{"formula": "Mn3Fe2V(PO4)6", "sg": "P1", "xc": "r2SCAN+U", "mean Bader basin volume (Mn) [Å³]": 7.4, "mean Bader basin volume (Fe) [Å³]": 11.2, "mean Bader basin volume (V) [Å³]": 6.7, "mean Bader basin volume (P) [Å³]": 2.8, "mean Bader basin volume (O) [Å³]": 14.9}
{"formula": "Pt6GaAl", "sg": "P4/mmm", "xc": "r²SCAN", "mean Bader basin volume (Pt) [Å³]": 17.2, "mean Bader basin volume (Ga) [Å³]": 10.4, "mean Bader basin volume (Al) [Å³]": 5.0}
{"formula": "Ca2RuGaN", "sg": "P4/mmm", "xc": "r²SCAN", "mean Bader basin volume (Ca) [Å³]": 13.1, "mean Bader basin volume (Ru) [Å³]": 24.3, "mean Bader basin volume (Ga) [Å³]": 30.1, "mean Bader basin volume (N) [Å³]": 12.4}
{"formula": "Y2ScGa2", "sg": "P4/mbm", "xc": "r²SCAN", "mean Bader basin volume (Y) [Å³]": 18.2, "mean Bader basin volume (Sc) [Å³]": 19.4, "mean Bader basin volume (Ga) [Å³]": 31.7}
{"formula": "PdPTe", "sg": "Pbcn", "xc": "r2SCAN+rVV10", "mean Bader basin volume (Pd) [Å³]": 19.7, "mean Bader basin volume (P) [Å³]": 17.4, "mean Bader basin volume (Te) [Å³]": 29.5}
{"formula": "Y4FeIn", "sg": "C2/c", "xc": "r²SCAN", "mean Bader basin volume (Y) [Å³]": 22.5, "mean Bader basin volume (Fe) [Å³]": 30.0, "mean Bader basin volume (In) [Å³]": 46.7}
{"formula": "Ba2CaO2Cl2", "sg": "I4/mmm", "xc": "r²SCAN", "mean Bader basin volume (Ba) [Å³]": 25.4, "mean Bader basin volume (Ca) [Å³]": 11.3, "mean Bader basin volume (O) [Å³]": 15.9, "mean Bader basin volume (Cl) [Å³]": 32.3}
{"formula": "AgAu2Zn8", "sg": "Immm", "xc": "r²SCAN", "mean Bader basin volume (Ag) [Å³]": 17.8, "mean Bader basin volume (Au) [Å³]": 21.8, "mean Bader basin volume (Zn) [Å³]": 13.7}